First-principles data

HSE06 on r²SCAN geometries run on InGaZnO4 quenched into the amorphous state at 3 K ps⁻¹, O atom (bonded to 1 In, 1 Ga and 2 Zn; to 1 Ga and 2 Zn without the defect; 3.00 Å from the defect) at an O vacancy (charge 0; the missing O was bonded to 2 Ga and 2 Zn; nearest metals Ga at 1.5 Å, Zn at 1.8 Å, Zn at 1.9 Å, Ga at 2.4 Å and Zn at 3.5 Å) (remark: such values missed their lab check; a learned potential made the glass) finished: electric quadrupole coupling constant C_Q of the O-17 nucleus = 3.16 MHz